DFT results

According to DFT-PBE, bcc Fe [Im-3m] has a density of electronic states g(E) within roughly 0.4 eV on either side of the Fermi level of 0.926 states/eV per atom, a spin polarisation near the Fermi level of 30.99 % and a max. atomic spin moment ms of 2.174 μB. In the lab, it shows an ordered moment of 2.18 μB (for Fe, net of 3d and 4s parts, neutron diffraction). According to r²SCAN+D3(BJ), ordered Hf0.125Ti0.875Si [Pm] has a density of electronic states g(E) within roughly 0.4 eV on either side of the Fermi level of 0.363 states/eV per atom. At the DFT-PBEsol level, CGeSi2 [P3m1] shows a density of electronic states g(E) within roughly 0.4 eV on either side of the Fermi level of 0.178 states/eV per atom. According to DFT-PBEsol, B8LaThW2 [Amm2] has a density of electronic states g(E) within roughly 0.4 eV on either side of the Fermi level of 0.237 states/eV per atom and a ThWB4–LaWB4 mixing energy (Cmmm endmembers as reference) of -3.308 meV atom⁻¹. At the DFT-r2SCAN level, AlGa2N2P [P3m1] shows a density of electronic states g(E) within roughly 0.4 eV on either side of the Fermi level of 0.051 states/eV per atom. At the DFT-PBE level, W substituting for Ta in TaNbN [P3m1] (1 in 9) shows a density of electronic states g(E) within roughly 0.4 eV on either side of the Fermi level of 0.431 states/eV per atom. At the DFT-PBE level, HfN3TiZr [P3m1] shows a density of electronic states g(E) within roughly 0.4 eV on either side of the Fermi level of 0.343 states/eV per atom. At the DFT (LDA) level, MoSi2 (molybdenum disilicide) [Fmmm] shows a density of electronic states g(E) within roughly 0.4 eV on either side of the Fermi level of 0.130 states/eV per atom. At the DFT-PBEsol level, CHf3N2 [P2/m] shows a density of electronic states g(E) within roughly 0.4 eV on either side of the Fermi level of 0.247 states/eV per atom. At the DFT-r2SCAN level, neutral Mg on the Pd site (MgPd) (12-fold site) in MgPPd5 [P4/mmm] (calculated in a cell of 28 atoms) shows a density of electronic states g(E) within roughly 0.4 eV on either side of the Fermi level of 0.233 states/eV per atom. At the vdW-DF level, Al replacing Pt (AlPt) in FeNiPdPt [Pmmm] (25% Al-doped) shows a density of electronic states g(E) within roughly 0.4 eV on either side of the Fermi level of 0.913 states/eV per atom, a spin polarisation near the Fermi level of -61.33 %, a total spin magnetic moment of the cell of 16.31 μB and a max. atomic spin moment ms of 3.031 μB. At the DFT (LDA) level, CGe3Si4 [P-43m] shows a density of electronic states g(E) within roughly 0.4 eV on either side of the Fermi level of 0.083 states/eV per atom. At the DFT-r2SCAN level, O replacing P (OP) in AlGaNP [Pmm2] (25% O-doped) shows a density of electronic states g(E) within roughly 0.4 eV on either side of the Fermi level of 0.111 states/eV per atom. According to LDA (VWN), Sb replacing Te (Sb(Te)) in S2Te2VW [P-6m2] (25% Sb-doped) has a density of electronic states g(E) within roughly 0.4 eV on either side of the Fermi level of 0.435 states/eV per atom, a spin polarisation near the Fermi level of -7.59 %, a total spin magnetic moment of the cell of 0.848 μB and a max. atomic spin moment ms of 0.594 μB. At the PW91 level, neutral Si on the Ir site (SiIr) in IrPtSi2 [P2_1/m] (calculated in a cell of 32 atoms) shows a density of electronic states g(E) within roughly 0.4 eV on either side of the Fermi level of 0.183 states/eV per atom. According to WC, Pt (platinum) has a density of electronic states g(E) within roughly 0.4 eV on either side of the Fermi level of 1.540 states/eV per atom. At the DFT-PBE level, Mo2S8TiV [P-1] shows a density of electronic states g(E) within roughly 0.4 eV on either side of the Fermi level of 0.594 states/eV per atom, a spin polarisation near the Fermi level of 3.99 % and a max. atomic spin moment ms of 0.592 μB. At the DFT-PBE level, Pb replacing Sn (PbSn) (next to 4 Au and 2 Cu) in AuBiCuSn [Pmm2] (12.5% Pb-doped) shows a density of electronic states g(E) within roughly 0.4 eV on either side of the Fermi level of 0.388 states/eV per atom. According to vdW-DF2, In replacing Si (InSi) (site 2 of 2) in Ge3Si2Sn [P3m1] (on 1 of 8 sublattice sites) has a density of electronic states g(E) within roughly 0.4 eV on either side of the Fermi level of 0.140 states/eV per atom. At the PBE+D3(BJ) level, neutral S on the Mo site (SMo) (site 1 of 2) in Mo2S8TaTi [Pmm2] (calculated in a cell of 24 atoms) shows a density of electronic states g(E) within roughly 0.4 eV on either side of the Fermi level of 0.459 states/eV per atom. According to DFT-r2SCAN, F replacing O (FO) (4-fold site) in HfO6RuSr2 [I4/m] (16.7% F-doped) (remark: doubtful: the average over energy may be far from the value at the Fermi level itself, and can even change the other way) has a density of electronic states g(E) within roughly 0.4 eV on either side of the Fermi level of 0.127 states/eV per atom and a spin polarisation near the Fermi level of -86.28 %. According to DFT-PBE, a neutral B interstitial (B(i)) in Al4NiPt3 [R3] (biaxially strained by -0.5% in the (0001) plane ({111} in cubic notation), cell of 32 atoms) has a density of electronic states g(E) within roughly 0.4 eV on either side of the Fermi level of 0.195 states/eV per atom. At the DFT-r2SCAN level, Ba2Cu2LaO8Ta [P4/mmm] shows a density of electronic states g(E) within roughly 0.4 eV on either side of the Fermi level of 0.132 states/eV per atom. At the revPBE level, Au replacing Ni (AuNi) in Ni3Si (trinickel silicide) [R-3m] (biaxial ε∥ = +1.2% on (111), 16.7% Au) shows a density of electronic states g(E) within roughly 0.4 eV on either side of the Fermi level of 0.503 states/eV per atom.